DFT results

C16H22Br6F2P2Sn [P-1] | rVV10 (remark: doubtful) | directional harmonic mean hole mass ⟨1/mh*⟩⁻¹: 2.263 m0
AuInSTe [R3m] | PET-OMat-S (machine-learned potential) | lowest ω_opt(Γ) (< 0 if imaginary): 22.56 cm-1
Sc2TaNbO8 [Pnc2], under biaxial strain of +1.2% in the (001) plane | HSE06 | calculated Eg (direct): 4.519 eV
CuInBr4 [I-4] | r2SCAN | elastic stiffness constant C33: 19.89 GPa | elastic stiffness constant C44: 10.27 GPa | Hill-averaged Poisson ratio: 0.243 | speed of sound (longitudinal, polycrystalline): 2.048 km/s | speed of sound (shear waves, polycrystal): 1.194 km/s | elastic Debye temperature θD: 124.6 K
CI3F3Si [C2/m], under 4.5 GPa pressure | HSE06+D3 | calculated Eg (direct): 3.514 eV | directional harmonic mean hole mass ⟨1/mh*⟩⁻¹: 1.393 m0
Cu2CdSiSSe3 [Cm] | PBEsol | elastic Debye temperature θD: 270.2 K | directional harmonic mean hole mass ⟨1/mh*⟩⁻¹: 0.256 m0
CdAlPTe [R3m] | PBEsol | directional harmonic mean hole mass ⟨1/mh*⟩⁻¹: 0.209 m0 | G_VRH: 25.11 GPa | aggregate Young's modulus Y (VRH): 65.92 GPa | elastic stiffness constant C11: 93.72 GPa | elastic stiffness constant C12: 37.09 GPa
Au2In2Sn [P-3m1] | PBEsol | cell volume per atom: 23.2 Å3/atom
ZnH12TeO9 [R3] | HSE06 | calculated Eg (direct): 5.971 eV
MgNiN [P4/mmm] | RPA@r2SCAN (remark: doubtful: it includes the strain energy of another functional's geometry) | formation energy: -0.36 eV/atom
Hf2Ge2TiO10 [R3m] | r2SCAN (remark: doubtful) | electron effective mass: 3.86 m0
PdIn [P6/mmm] | WC | D(E) averaged from about 0.2 eV below to about 0.2 eV above EF: 0.421 states/eV per atom
BTe [Fmm2], +1.12% [010]/[100] shear strain | TASK | calculated band gap Eg: 1.96 eV
rhombohedral Bi2Te3 [R-3m], uniaxial [0001] strain of +2.4% | GFN1-xTB (tight binding) | E(ε) − E(0): 1.452 meV/atom | uniaxial stress (tension positive): 0.653 GPa
Ti4CoCu3 [I4mm], under biaxial strain of +1.6% in the (001) plane, other dimensions fixed | HSE06 | calculated band gap Eg: 0.00 eV
Au8In3Sn [R3m] | PET-MAD-S 1.6 (machine-learned potential) | formation energy: -0.03 eV/atom
MoTa2Se4 [C2/m] | PBEsol | formation energy: -0.63 eV/atom
BaAl2Zr2O8 [P-3] | PBEsol | formation energy: -3.15 eV/atom
Sn4TiSSe9 [P3m1] | HSE06 | calculated band gap Eg: 0.83 eV
Sc5MnPd4 [P4/mmm] | PBEsol | formation energy: -0.70 eV/atom
MgSc2SnO [P4/mmm] | LDA | calculated band gap Eg: 0.00 eV
In2Ga2STe5 [Cm], under biaxial strain of +1.5% in the (100) plane | r2SCAN | E(ε) − E(0): 2.581 meV/atom | average in-plane stress (tensile positive): 0.861 GPa
Cu2HgSiSe2Te2 [C2] | MS-PBEl (remark: doubtful: it includes the strain energy of another functional's geometry) | energy relative to the Fmm2 ordering: 19.89 meV/atom
TaPt3S3Se5 [P3m1] | rVV10 | cell volume per atom: 21.5 Å3/atom